NiPtAgCuRu4 (#25) by DFT (LDA) -> electronic density of states near the Fermi level (within about 0.2 eV) 1.605 states/eV per atom